Computed values

PBEsol on HSE06 geometries gives a nearest-neighbor Ge_La–Y_La pair in A-La2O3 (charge 0, spin 1/2, about Cs symmetry, nucleus: La with 7 O at 2.34 to 2.70 Å, 3.45 Å from the atom with the most spin, mean of 2 alike) (remark: this charge is never the stable one; the isotropic part lacks core polarization) a ¹³⁹La Fermi contact hyperfine coupling of 21.8 MHz and an axial component T of the ¹³⁹La A-tensor (A∥ = a_iso + 2T) of 0.85 MHz.